Simulation summary

crystal & space group & functional & result \\
\hline
CaTi₂O₂(PO₄)₂ & Fdd2 & r2SCAN meta-GGA & electron density of states mass 3.0 m_e; effective density of conduction states at 300 K 1.3e+20 per cm³; distance to the next conduction band 0.09 eV; hole mass 1.7 m_e; hole density of states mass 1.8 m_e; effective density of valence states at 300 K 6e+19 per cm³ \\
Ca₂Cu₉Zn₃ & C222 & r2SCAN meta-GGA & states at the Fermi level per eV per atom of its element (Ca 3d) 0.59; states at the Fermi level per eV per atom of its element (Cu 3d) 0.084; states at the Fermi level per eV per atom of its element (Zn 3d) 0.011 \\
Sc₆Ni₂Ag & Immm & r2SCAN meta-GGA & states at the Fermi level per eV per atom of its element (Sc 3d) 1.16; states at the Fermi level per eV per atom of its element (Ni 3d) 0.27; states at the Fermi level per eV per atom of its element (Ag 4d) 0.065 \\
Ag3Au3Zn10 & P-62m & r2SCAN meta-GGA & formation energy -0.06 eV/atom \\